Computed values

We ran r²SCAN+rVV10 on triclinic VSn8Hg7Ag16Se32 (P1) and found that its volume per atom is 27.3 A^3/atom.

We ran HSE on LaAg(CO3)2 (Pmc21) and found that its theoretical energy band gap is 4.83 eV.

When the (210) surface of cubic IrCr2 (Fd-3m) (ISPIN = 1) is calculated with r²SCAN, the surface formation energy is 3.40 J/m^2.

We ran r²SCAN on cubic Ir6Ca4O19 (I23) and found that its elongation of the Wulff shape is 1, its degree of flatness of the equilibrium particle shape is 1, its Wulff-averaged surface energy is 1.058 J/m^2, its formation energy of a 5 nm nanoparticle is -1.415 eV per atom and its Wulff shape sphericity Ψ is 0.94.